| Compound | System | Functional | Remark | ⁶⁹Ga isotropic hyperfine coupling [MHz] | ⁶⁹Ga anisotropic hyperfine parameter b (A∥ = a + 2b) [MHz] |
|---|---|---|---|---|---|
| GaAs | As–Ga complex (As_Ga–Ga_As), charge -1, spin 1/2, about C3v symmetry, nucleus: Ga with 1 Ga at 2.39 Å and 3 As at 2.47 to 2.50 Å, 4.63 Å from the atom with the most spin, mean of 3 alike | hybrid DFT (HSE06) | this charge is never the stable one; rough, as it's sensitive to the k-mesh; the isotropic part lacks core polarization | -9.34 | 0.47 |
| GaN | As–F complex (As_N–F_N), charge +1, spin 1/2, about C1 symmetry, nucleus: Ga with 3 N at 1.92 to 1.94 Å, 2.9 Å from the atom with the most spin | DD-PBE0 on HSE06 geometries | this charge is never the stable one; the isotropic part lacks core polarization | 341 | 40.8 |
| monoclinic Ga₂O₃ | C in an interstitial position (Cᵢ), charge +1, spin 1/2, about C1 symmetry, nucleus: Ga with 6 O at 1.91 to 2.10 Å, 2.76 Å from the atom with the most spin | r2SCAN on HSE06 geometries | this charge is never the stable one; the isotropic part lacks core polarization; in a test radical the isotropic part was over 25% off the all-electron value | 104 | 2.35 |